Relaxed structures from a DFT study of Te on Si's site next to Zn on Si's site in Si (Fd-3m)

They can include metastable forms, forms that only their symmetry keeps from distorting, and reference structures, such as a clean host or a free molecule. Many lattices were held, and may come from another functional. Learned potentials proposed many of the starting structures, and made any amorphous part.

A supercell with the defect (214 Si, 1 Te and 1 Zn atoms, charge +1, net moment 1 μB), relaxed in HSE06:
216
Lattice="16.3327 0 0 0 0 16.3327 0 -16.3327 0" pbc="T T T"
Si 0.67 -15.657 0.653
Si 11.567 -15.65 0.679
Si 6.14 -15.638 0.686
Si 3.398 -12.934 0.674
Si 8.85 -12.927 0.682
Si 14.29 -12.933 0.674
Si 0.677 -10.216 0.682
Si 6.124 -10.214 0.681
Si 11.568 -10.214 0.683
Si 3.402 -7.507 0.68
Si 8.848 -7.493 0.683
Si 14.275 -7.504 0.69
Si 6.151 -4.765 0.682
Si 11.555 -4.77 0.686
Si 8.853 -2.039 0.684
Si 14.246 -2.039 0.695
Si 0.567 -4.904 0.82
Si 3.549 -1.93 0.813
Si 4.763 -14.286 2.038
Si 10.207 -14.289 2.042
Si 15.649 -14.293 2.038
Si 2.042 -11.573 2.04
Si 7.486 -11.57 2.042
Si 12.93 -11.573 2.042
Si 4.768 -8.855 2.047
Si 10.209 -8.851 2.044
Si 15.65 -8.857 2.044
Si 12.922 -6.127 2.044
Si 10.203 -3.404 2.049
Si 7.493 -0.678 2.043
Si 2.064 -6.174 2.09
Si 7.493 -6.134 2.051
Si 4.813 -3.428 2.088
Si 15.615 -3.379 2.071
Si 2.015 -0.654 2.062
Si 12.902 -0.68 2.064
Si 14.29 -15.655 3.399
Si 3.409 -15.64 3.413
Si 8.851 -15.649 3.405
Si 0.682 -12.931 3.401
Si 6.126 -12.928 3.403
Si 11.571 -12.932 3.402
Si 3.402 -10.213 3.404
Si 8.848 -10.21 3.404
Si 14.288 -10.213 3.405
Si 0.67 -7.512 3.429
Si 6.125 -7.489 3.406
Si 11.567 -7.49 3.407
Si 3.402 -4.764 3.424
Si 8.848 -4.766 3.41
Si 14.275 -4.774 3.42
Si 0.681 -2.045 3.418
Si 6.151 -2.032 3.428
Si 11.553 -2.044 3.417
Si 2.038 -14.286 4.769
Si 7.486 -14.289 4.762
Si 12.93 -14.29 4.763
Si 4.766 -11.569 4.763
Si 10.209 -11.57 4.763
Si 15.648 -11.571 4.765
Si 2.045 -8.858 4.775
Si 7.488 -8.849 4.766
Si 12.929 -8.849 4.766
Si 4.768 -6.131 4.772
Si 10.209 -6.127 4.768
Si 15.65 -6.127 4.773
Si 2.041 -3.403 4.779
Si 7.496 -3.407 4.778
Si 12.922 -3.4 4.774
Si 4.764 -0.68 4.769
Si 10.204 -0.677 4.771
Si 15.648 -0.676 4.769
Si 0.68 -15.651 6.128
Si 11.572 -15.651 6.125
Si 6.127 -15.647 6.123
Si 3.405 -12.926 6.124
Si 8.848 -12.929 6.124
Si 14.291 -12.933 6.126
Si 0.68 -10.209 6.126
Si 6.126 -10.208 6.125
Si 11.569 -10.209 6.126
Si 3.402 -7.487 6.129
Si 8.848 -7.487 6.127
Si 14.288 -7.488 6.13
Si 0.677 -4.765 6.133
Si 6.124 -4.764 6.13
Si 11.568 -4.766 6.13
Si 3.404 -2.038 6.132
Si 8.851 -2.039 6.126
Si 14.29 -2.041 6.128
Si 4.765 -14.287 7.482
Si 10.211 -14.288 7.483
Si 15.651 -14.289 7.487
Si 2.043 -11.561 7.478
Si 7.487 -11.568 7.484
Si 12.93 -11.569 7.486
Si 4.766 -8.846 7.486
Si 10.208 -8.847 7.486
Si 15.648 -8.848 7.488
Si 2.042 -6.124 7.489
Si 7.486 -6.126 7.486
Si 12.93 -6.125 7.49
Si 4.765 -3.4 7.489
Si 10.204 -3.403 7.481
Si 15.652 -3.398 7.49
Si 2.042 -0.676 7.489
Si 7.494 -0.675 7.476
Si 12.931 -0.676 7.487
Si 3.407 -15.644 8.842
Si 8.848 -15.647 8.841
Si 0.682 -12.913 8.83
Si 6.125 -12.927 8.843
Si 11.571 -12.929 8.846
Si 3.405 -10.207 8.842
Si 8.848 -10.207 8.846
Si 14.291 -10.209 8.849
Si 0.681 -7.485 8.848
Si 6.126 -7.486 8.845
Si 11.571 -7.486 8.848
Si 8.85 -4.765 8.844
Si 14.29 -4.758 8.85
Si 0.678 -2.035 8.849
Si 6.141 -2.037 8.83
Si 11.556 -2.036 8.834
Si 14.295 -15.653 8.851
Si 3.398 -4.758 8.851
Si 2.041 -14.263 10.18
Si 7.49 -14.284 10.201
Si 12.932 -14.29 10.207
Si 4.765 -11.565 10.204
Si 10.211 -11.566 10.205
Si 15.652 -11.57 10.206
Si 2.038 -8.852 10.203
Si 7.486 -8.845 10.206
Si 12.93 -8.846 10.207
Si 4.763 -6.121 10.203
Si 10.207 -6.125 10.206
Si 15.649 -6.121 10.21
Si 2.042 -3.387 10.212
Si 7.493 -3.397 10.198
Si 12.906 -3.399 10.188
Si 4.791 -0.674 10.181
Si 10.204 -0.675 10.202
Si 15.66 -0.673 10.216
Si 0.712 -15.624 11.541
Si 3.424 -2.008 11.534
Si 14.264 -2.04 11.547
Si 6.131 -15.644 11.56
Si 11.563 -15.647 11.563
Si 3.407 -12.925 11.561
Si 8.848 -12.924 11.563
Si 14.295 -12.934 11.57
Si 0.68 -10.211 11.567
Si 6.127 -10.207 11.564
Si 11.572 -10.208 11.567
Si 3.409 -7.496 11.557
Si 8.851 -7.488 11.565
Si 14.29 -7.483 11.572
Si 6.14 -4.769 11.555
Si 11.566 -4.763 11.567
Si 0.669 -4.735 11.575
Si 8.849 -2.039 11.564
Si 4.791 -14.264 12.923
Si 10.204 -14.285 12.924
Si 15.66 -14.299 12.922
Si 2.042 -11.572 12.925
Si 7.494 -11.559 12.924
Si 12.931 -11.57 12.925
Si 4.764 -8.852 12.929
Si 10.204 -8.854 12.926
Si 15.648 -8.852 12.926
Si 2.015 -6.145 12.904
Si 7.493 -6.126 12.927
Si 12.901 -6.147 12.929
Si 4.792 -3.367 12.891
Si 10.206 -3.401 12.926
Si 15.547 -3.441 12.901
Si 7.492 -0.671 12.92
Si 12.917 -0.675 12.924
Si 2.102 -0.62 12.87
Zn 0.527 -1.828 14.077
Si 3.549 -4.896 14.18
Si 3.424 -15.617 14.257
Si 8.849 -15.648 14.289
Si 14.264 -15.631 14.288
Si 0.678 -12.932 14.284
Si 6.141 -12.913 14.286
Si 11.557 -12.918 14.285
Si 3.404 -10.215 14.287
Si 8.851 -10.21 14.288
Si 14.29 -10.212 14.29
Si 0.681 -7.502 14.295
Si 6.151 -7.511 14.282
Si 11.553 -7.501 14.293
Si 8.853 -4.767 14.288
Si 14.246 -4.779 14.288
Si 6.147 -2.041 14.29
Si 11.563 -2.038 14.288
Si 2.043 -14.295 15.636
Si 7.493 -14.281 15.646
Si 12.907 -14.272 15.648
Si 4.765 -11.572 15.65
Si 15.652 -11.573 15.648
Si 12.921 -8.857 15.649
Si 15.614 -6.154 15.628
Si 4.792 -0.641 15.616
Si 10.204 -11.565 15.652
Si 2.041 -8.862 15.652
Si 7.496 -8.862 15.657
Si 4.813 -6.171 15.678
Si 10.203 -6.132 15.654
Te 2.037 -3.404 15.654
Si 7.502 -3.402 15.651
Si 12.904 -3.408 15.657
Si 10.206 -0.677 15.651
Si 15.547 -0.651 15.692
